First-principles data

## amorphous SiO2 surface bearing 4.1 OH groups per nm², reaction O-H* + WCl5 → O-WCl4* + HCl at a full inhibitor layer of bis(dimethylamino)dimethylsilane (bound by SiMe2(NMe2)2 + H* → SiC4H12N* + C2H7N; 2.1 per nm²), in-plane cell area 1.45 nm², pressure of the gas 10 Pa
transition-state theory on rev-vdW-DF2//r2SCAN+rVV10 results
remark: not checked against measurements; an unconfirmed saddle; one patch of a glass that a learned potential made; the slab has a lower form; with estimated vibrations
Arrhenius activation energy of the reaction from the adsorbed state at 400 °C: 1.19 eV
log10(k/s⁻¹) from the adsorbed state at 400 °C: 4.3
log10 of the back-reaction rate constant in s⁻¹ at 400 °C: 11.6
log10 of the reactive sticking coefficient at 400 °C: -6.5

## bare Mo(110), full inhibitor layer of bis(dimethylamino)dimethylsilane (bound by SiMe2(NMe2)2 → SiC6H17N2* + ½ H2), 1.54 nm² cell, 2.0 molecules per nm²
RPBE//r2SCAN+rVV10 results
remark: r2SCAN+rVV10 missed its lab check on layers' densities and losses; the full layer is bonded otherwise than a lone molecule
mean per-molecule reaction energy (ΔE): 1.23 eV
reaction energy of re-inserting the least stable molecule into the layer: 1.95 eV